Simulation summary

## Fe₁₀Si [C2/m], (100) surface plane, film thickness 5.0 Å
HSE06 results
calculated band gap: 0.0 eV

## VHfTa₂C₃ [P1]
SevenNet-l3i5 (machine-learned potential) results
energy of mixing from Ta2V2C3 and Ta2Hf2C3 in the C2/m structure: 41.84 meV/atom

## KC₂N₂I [C2/m], neutral nitrogen monovacancy (V_{N}), 24-site supercell
r2SCAN results
mean outward shift of the defect site's first shell of neighbours: -0.462 Å
largest shift of a host atom: 0.752 Å

## MoV [P4/nmm], (110) surface plane, film thickness 10.8 Å
PBEsol results
work function: 4.7 eV

## ZrSnS4 [Imma], (110) surface, 10.3 Å film
PBEsol results
electron affinity: 5.1 eV

## GaZnCr₄S₈ [I4̄m2], neutral antisite zinc on the sulfur sublattice (Zn_{S}) (next to 3 Cr and 1 Zn), 28-site supercell
r2SCAN results
density of states within about 0.4 eV of the Fermi level: 0.248 states/eV per atom
spin polarisation near the Fermi level: 36.07 %
net spin moment of the cell: 26.53 μB
largest spin moment on one atom: 3.313 μB

## In₇As₂Sb₅ [P1], tin replacing indium (Sn_{In}) (site 1 of 7), 1 out of 14
HSE06 results
calculated gap between filled and empty levels: 0.000 eV

## L12 Fe₃Ge, cadmium replacing iron (Cd_{Fe}), 1 out of 24
PET-OMat-S (machine-learned potential) results
substitution energy: 2.0 eV

## HgCdS₂ [R3m], zinc replacing mercury (Zn_{Hg}), 1 out of 7
LAK results
remark: doubtful: it includes the strain energy of another functional's geometry
substitution energy: -2.0 eV

## NiCo₂Rb₂S₄ [Fmmm], neutral antisite nickel on the cobalt sublattice (Ni_{Co}), 36 atoms per supercell, pure elements as reference
PET-OMat-S (machine-learned potential) results
defect formation energy: -0.1 eV

## MoRb₄S₄ [P4̄3m], neutral sulfur monovacancy (V_{S}), 36-site supercell
PBEsol results
net spin moment of the cell: 8 μB
largest spin moment on one atom: 1.520 μB

## Rh₂IrHf [P4/mmm], platinum replacing rhodium (Pt_{Rh}), 1 out of 16
HSE06 results
density of states within about 0.4 eV of the Fermi level: 0.518 states/eV per atom

## AlPt₂Cr [P4/mmm], neutral platinum monovacancy (V_{Pt}), 32-site supercell
r2SCAN results
density of states within about 0.4 eV of the Fermi level: 0.481 states/eV per atom
spin polarisation near the Fermi level: 33.96 %
net spin moment of the cell: 31.73 μB
largest spin moment on one atom: 3.562 μB

## ZnAu₄Ge [Fddd], (010) surface plane, film thickness 4.5 Å
vdW-DF2 results
remark: doubtful: it includes the strain energy of another functional's geometry
surface energy: 0.1 J/m2

## Ti₆CSb [R3̄], tin replacing antimony (Sn_{Sb}), 1 out of 4
HSE06 results
substitution energy: 0.5 eV

## Rh₂IrTi₃ [P4/mmm], (110) surface plane, film thickness 8.2 Å
HISS results
work function: 4.4 eV